A neutral Pd vacancy defect (Vac<sub>Pd</sub>) (site 1 of 2) in Pd<sub>3</sub>Ti (I4/mmm) (32-atom cell, Pd-rich) was studied in HSE06 (remark: doubtful: it includes the strain energy of another functional's geometry), where its energy of formation equals 1.90 eV.
Within HSE06, a neutral K interstitial in KHg2AlS4 (I222) (32-atom cell, from the pure elements) (remark: doubtful: it includes the strain energy of another functional's geometry) is found to have an energy of formation of 0.03 eV.
Within N12, a neutral Zr vacancy in Hf2Zr2Al3 (Cmmm) (28-atom cell, from the pure elements) (remark: doubtful: it includes the strain energy of another functional's geometry) is found to have an energy of formation of 4.40 eV.
A neutral Al vacancy (4-fold site) in Sr2Pt4CuAl3 (P-4m2) (30-atom cell, from the pure elements) was studied in LDA (remark: doubtful: it includes the strain energy of another functional's geometry), where its energy of formation equals 2.29 eV.
A neutral O vacancy defect (Vac<sub>O</sub>) (next to 2 Cr and 1 Mn) in Cr<sub>2</sub>MnTeO<sub>8</sub> (Cmmm) (24-atom cell, from the pure elements) was studied in r²SCAN (remark: not the ground state; doubtful: it includes the strain energy of another functional's geometry), where its energy of formation equals 4.06 eV.
A neutral native Pd interstitial (Pd<sub>i</sub>) in Sn<sub>4</sub>In<sub>2</sub>PdSr<sub>2</sub> (I4/mmm) (36-atom cell, from the pure elements) was studied in r²SCAN+rVV10, where its energy of formation equals 0.04 eV.
A neutral Ti-on-Zn antisite (site 5 of 5) in TiAg3Zn12 (P4/mmm) (32-atom cell, from the pure elements) was studied in HSE06 (remark: doubtful: it includes the strain energy of another functional's geometry), where its energy of formation equals 0.53 eV.
Neutral Si on the Zn site (Si<sub>Zn</sub>) (site 2 of 3) in Al<sub>3</sub>Zn<sub>4</sub>La<sub>2</sub>Si (P-4m2) (40-atom cell, from the pure elements) was studied in r²SCAN, where its energy of formation equals 0.15 eV.